DFT results

## HfZr$_{7}$C$_{4}$N [R3m]
HSE06 results
remark: doubtful: the average over energy may be far from the value at the Fermi level itself, and can even change the other way
density of states within about 0.4 eV of the Fermi energy: 0.267 states/eV per atom

## Y$_{2}$PdAuAl$_{4}$ [Amm2]
PBEsol results
wavenumber of the lowest-lying optical phonon at the Brillouin zone centre (negative if imaginary): 93.96 cm^-1

## HfPdSi [Pnma], (001) facet, 15.1-Å-thick slab
r2SCAN results
average nearest-neighbor distance: 2.556 Å
geometric slab thickness excluding atomic radii: 13.69 Å
shortest interatomic distance d$_{min}$: 2.446 Å

## Zn$_{3}$S$_{2}$Te [P6$_{3}$mc]
MACE-MPA-0 (machine-learned potential) results
cell volume per atom: 23.1 A^3/atom

## CsFeGaF6 [P312]
PBEsol results
cell volume per atom: 17.8 A^3/atom

## MgPd2Ga [P4/mmm], neutral Mg-on-Pd antisite, 32-atom cell
HSE06 results
density of states within about 0.4 eV of the Fermi energy: 0.310 states/eV per atom

## tetragonal Cr$_{2}$B, Cl replacing B, doped with 12.5% chlorine
r2SCAN results
a: 5.145 Å
c-axis length: 4.304 Å
avg. dopant–NN distance (10 neighbors): 2.284 Å
atomic volume change ΔΩ/Ω$_{0}$: 2.827 %

## TiMo$_{11}$ [Cmmm]
PBEsol results
θ$_{D}$^el: 461.8 K

## Mg$_{2}$InBi [Pmmn], Hg replacing In, 1 out of 8
WC results
density of states within about 0.4 eV of the Fermi energy: 0.432 states/eV per atom

## Al$_{8}$PAs$_{3}$Sb$_{4}$ [Pm]
HSE06 results
calculated widest DOS gap near the Fermi level E$_{F}$: 1.274 eV
calculated highest occupied to lowest unoccupied eigenvalue gap: 1.274 eV

## ScHfAg [Pnma], (001) facet, 12.1-Å-thick slab
r2SCAN results
E$_{vac}$ − E$_{F}$: 3.77 eV

## CaCu5-type YCo$_{5}$, Cu replacing Co (6-fold site), doped with 10% copper
PBEsol results
density of states within about 0.4 eV of the Fermi energy: 1.330 states/eV per atom
spin polarisation in the vicinity of the Fermi level: -63.06 %
net spin magnetisation per cell: 11.85 Bohr magnetons
maximum spin magnetic moment on a single atom: 1.442 Bohr magnetons

## HfNb$_{2}$TiO$_{8}$ [Cmm2]
PBEsol results
compression modulus: 220 GPa

## ScCuSe$_{2}$ [P3m1]
PBEsol results
polycrystalline shear modulus in the Voigt-Reuss-Hill approximation: 31.44 GPa
E$_{VRH}$: 83.43 GPa
single-crystal elastic constant C11: 131.5 GPa
single-crystal elastic constant C12: 58.70 GPa
single-crystal elastic constant C13: 53.42 GPa
single-crystal elastic constant C33: 129.2 GPa

## Fe4Al3, (001) film, about 10 Å thick ({100} on the underlying cubic axes), with Ga for the outermost Al
LDA results
E$_{vac}$ − E$_{F}$: 4.28 eV

## Zr2VN2 [C2/m], (100) surface, 9.0 Å film
r2SCAN results
remark: doubtful: differences from other cells or methods may come from unequal k-meshes, smearings or other settings
maximum spin magnetic moment on a single atom: 1.839 Bohr magnetons

## CoNi$_{2}$Al$_{2}$, (001) surface slab, about 7 Å thick, orientation given in the ordered crystal's axes, with copper in place of the outermost nickel
PBEsol results
magnetization M: 0.06 Bohr magnetons per atom

## MgLa$_{2}$Ni$_{4}$Sb$_{3}$ [P$\bar{4}$m2], neutral vacancy on the Sb sublattice (4-fold site), 30-atom simulation cell
PBEsol results
density of states within about 0.4 eV of the Fermi energy: 0.725 states/eV per atom

## LuBiO$_{3}$ [Pnma]
HSE06 results
a: 6.142 Å
lattice parameter b: 8.288 Å
c-axis length: 5.683 Å

## CuAgIn$_{12}$Bi$_{2}$ [I4/mmm]
PBEsol results
formation enthalpy: 0.07 eV atom⁻¹

## Sc$_{3}$Ag$_{2}$Ga$_{4}$ [C2/m]
SevenNet-l3i5 (machine-learned potential) results
polycrystalline shear modulus in the Voigt-Reuss-Hill approximation: 30.42 GPa
E$_{VRH}$: 81.03 GPa
Hill-averaged Poisson ratio: 0.332
speed of sound (longitudinal, polycrystalline): 4.406 km/s
polycrystalline transverse sound velocity: 2.209 km/s
θ$_{D}$^el: 278.2 K

## SrPb3Te4 [Cmmm], neutral Sr vacancy, 32-atom cell
HSE06 results
remark: doubtful
net spin magnetisation per cell: 0.490 Bohr magnetons
maximum spin magnetic moment on a single atom: 0.120 Bohr magnetons

## HgZnTe$_{2}$ [P3m1]
PBEsol results
compression modulus: 45 GPa

## ScPt$_{2}$Si [Cmcm]
PBEsol results
density of states within about 0.4 eV of the Fermi energy: 0.298 states/eV per atom
polycrystalline shear modulus in the Voigt-Reuss-Hill approximation: 81.27 GPa
E$_{VRH}$: 213.8 GPa
Hill-averaged Poisson ratio: 0.315
speed of sound (longitudinal, polycrystalline): 4.944 km/s
polycrystalline transverse sound velocity: 2.569 km/s